We ran r2SCAN+rVV10 on single Ti atom on freestanding pristine monolayer 1T-PtS₂ (remark: not checked against measurements; may not be converged; a trap on the path costs more to leave) and found that its barrier to cross the sheet from its landing position is 0.40 eV.